Simulation summary

DFT (PBEsol) run on Sr2Ge (distrontium germanide) (Fm-3m) finished: energy of formation = -0.5 eV/atom
hybrid DFT (HSE06) run on Cd2SeS (P-4m2) finished: computed band gap = 1.7 eV
DFT (PBEsol) run on CsCdSb (P4/nmm) (remark: without LO-TO splitting) finished: top optical phonon = 138 cm-1
hybrid DFT (HSE06) run on VAl2F4 (I4/mmm) finished: net moment = 0.3 μB/atom
DFT (r2SCAN) run on CsRbBi2S4 (C2), shear strain of +3.6% between the [100] and [010] directions finished: lowest optical phonon at the zone centre (negative if imaginary) = 31.46 cm⁻¹
TM run on Mg2AgGaTe4 (I-42m), uniaxial strain ε = +1.5% along [001] finished: energy relative to the unstrained cell = 0.311 meV/atom, uniaxial stress, positive in tension = 0.277 GPa
DFT (PBEsol) run on Ti6In2O (Fm-3m) finished: energy of formation = -0.8 eV/atom
SCAN run on ZrNi2Al (P63/mmc) finished: density of states within about 0.2 eV of the Fermi level = 0.649 states/eV per atom